Simulation summary

DFT (PBEsol) run on low-cristobalite SiO2(101) (single-silanol coverage: 4.9 nm⁻²), band of the symmetric Si-H stretch of SiH2 bonded to Cl and O (one mode per cell) at the reacting site after the step O-SiMe3* + SiH2Cl2 → O-SiH2Cl* + SiMe3Cl (earlier: SiMe3(NMe2) binds at O-H and loses NMe2 as HNMe2), 1.6 nm² surface cell (remark: not checked against measurements; the product may have lower forms; rough, from few k-points) finished: in-plane infrared intensity Ix + Iy per cell = 60 km/mol
r2SCAN+rVV10 run on otherwise H-covered Si(110), band of the rock of CH3 bonded to Ga (mixed with the rock of CH3 bonded to Si; the highest in wavenumber of 3 such; one mode per cell) at the reacting site after the step Ga(CH3)3(g) → Ga(CH3)2* + CH3* (at two bonded surface atoms (bare Si and bare Si)), 1.3 nm² cell (remark: not checked against measurements; the product may have lower forms) finished: integrated IR absorption intensity per cell, polarised along the surface normal = 25 km/mol